DFT results

Q: What does PBE+SOC give for CsTlSnF6 [No. 156] (remark: doubtful: it includes the strain energy of another functional's geometry)?
A: The energy relative to the composition-weighted average of Tl2SnF6 and Cs2SnF6 in their P-3m1 forms is 7.872 meV atom⁻¹.